Computed values

ordered Hg0.25Zn0.75S (space group P3m1), +0.75% (0001) biaxial strain by mBJ => electron effective mass m* 0.27 m_e
ordered MoSe1.25Te0.75 (space group P3m1) by PBE+D3(BJ) (remark: doubtful) => electron effective mass m* 0.75 m_e
Ga2AlAs3 (space group Imm2) by GLLB-SC => electron effective mass m* 0.08 m_e
Ge4N4SO (space group Cm) by PBE => electron effective mass m* 0.28 m_e
LiAlS2 (space group R3m) by PBEsol => electron effective mass m* 0.26 m_e
LiCaBr3 (space group Pm-3m) by LDA => electron effective mass m* 0.44 m_e
Bi2Te3 (space group R-3m) by PBE+D3(BJ) (remark: doubtful: the gap is so narrow that the bands may be inverted) => electron effective mass m* 0.08 m_e [expt.: electron mass = 0.58 m_e (tetradymite, density-of-states)]
ZnCdSn2O6 (space group R3) by PBEsol => electron effective mass m* 0.17 m_e